First-principles data

- monoclinic Bi2ClS4Sc (space group C2/m, No. 12), (010) slab, d_slab = 3.9 Å: vdW-DF-cx electron affinity 4.15 eV
- trigonal S5Se5Sn4V (space group P3m1, No. 156), neutral vacant Sn site (site 3 of 4), 45-atom simulation cell, with respect to the elemental phases: PET-OMat-S (machine-learned potential) (remark: doubtful: it includes the strain energy of another functional's geometry) defect formation energy 4.24 eV